GaV₄Te₈ in F4̄3m, cubic; r²SCAN+rVV10; magnetic moment per atom 0.5 μB per atom
ScHf₂TaCo₈ in R3m, rhombohedral; r2SCAN; magnetic moment per atom 0.7 μB per atom
LaNi₂Pt₃ in P6/mmm, hexagonal; r2SCAN; magnetic moment per atom 0.0 μB per atom
NaLaFeWO₆ in P2₁, monoclinic; r²SCAN+U; magnetic moment per atom 0.0 μB per atom
TaCoIrCu in F4̄3m, cubic; r2SCAN; magnetic moment per atom 0.0 μB per atom
MnRhPdGa in I4̄m2, tetragonal; r2SCAN; magnetic moment per atom 0.0 μB per atom
Ba₂Fe₂Ti₄O₁₃ in C2/m, monoclinic; r²SCAN+U; magnetic moment per atom 0.0 μB per atom
Co₃Ni₈ in C2/m, monoclinic; r2SCAN; magnetic moment per atom 1.0 μB per atom
ScZrAl₂ in Amm2, orthorhombic; r2SCAN; magnetic moment per atom 0.0 μB per atom
Na₄LaNp₃Se₈ in R3̄m, rhombohedral; r²SCAN+rVV10; magnetic moment per atom 0.8 μB per atom
MnScWO6 in P42nm; r²SCAN+U; magnetic moment per atom 0.0 μB per atom
CrZn₂Al in P4/mmm, tetragonal; r2SCAN; magnetic moment per atom 0.0 μB per atom
AlAm₃O₆ in Cmc2₁, orthorhombic; r2SCAN; magnetic moment per atom 1.8 μB per atom
PdCr₂Te₆ in P3̄1m, trigonal; r²SCAN+rVV10; magnetic moment per atom 0.0 μB per atom
Ca₂Cu(SeO₂Cl)₂(SeO₃)₂ in P1̄, triclinic; r²SCAN+U; magnetic moment per atom 0.0 μB per atom
BaLaBi in I4/mmm, tetragonal; r²SCAN+rVV10; magnetic moment per atom 0.3 μB per atom